DFT results

When Si at an interstitial site in ordered Ga0.875Al0.125As in F-43m (an ordered alloy) is calculated with r2SCAN, the distance from the Si atom to its nearest neighbour, Ga (charge +2) is 2.63 Å and the distance from the Si atom to its nearest neighbour, Ga (charge 0) is 2.26 Å.